First-principles data

At the HSE06 ΔSCF on r²SCAN+rVV10 geometries level, a surface Hf atom (bonded to 6 O, and to F of the adsorbate; 1.0 Å below the adsorbate-free surface's top heavy atom) beside reacted HF (split into F (on Hf) and H (on O)) on HfO2(001) (monoclinic, hydroxylated, bridging OH at 7.6 nm⁻²) (surface coverage 0.95 nm⁻²) (remark: its lab check passed, but had no case like this; its calibration, in a metal, may not carry over; other products may be lower; less sure for a transition metal in a compound) shows a Hf 4f7/2 core ionization energy (relative to the vacuum level of the surface with no adsorbate, calibrated using one experimental peak) of 21.84 eV.